First-principles data

At the DFT (r2SCAN) level, Al2MgBa2As4 (C2/m) (remark: without LO-TO splitting) shows a highest zone-center phonon of 388 cm⁻¹.